compound; space group; functional; result
BaScPd2(001) surface; P4/nmm; r²SCAN; surface energy 0.24 J/m²
Hf2GeS6; P-3m1; r2SCAN+rVV10; "density 5.35 g cm⁻³; ΔE vs. competing phases 59 meV per atom; cohesive energy 5.27 eV per atom"
surface of HO–Si(O)(O)–Si–NH2 dimers at a strain of +0.5%; -; r2SCAN ΔSCF with a full core hole; "O 1s binding energy shift 0.75 eV; Si 2p binding energy shift of the left atom 2.63 eV; Si 2p CLS (right atom) 0.79 eV"
A15 Mo3Ge(211) surface; Pm-3n; r²SCAN; workfunction 4.24 eV